Simulation summary

r2SCAN gives the neutral Al_C defect in monoclinic AlTi8C4 [C2/m, No. 12] (26-atom supercell) a density of states within about 0.4 eV of the Fermi level of 0.640 states/eV per atom.
PBEsol predicts that the Ti_Yb defect in cubic HgYb [Pm-3m, No. 221] (substituted fraction x = 1/16) has a lattice constant a of 3.642 Å, a mean distance from the doped site to its 8 nearest neighbours of 3.022 Å and a change in volume per atom of -1.803 %.